DFT results

Compound  Symmetry  Theory  Theoretical energy gap [eV]
Ca2LuPd7P3  I-4m2  HSE06 hybrid DFT  0.00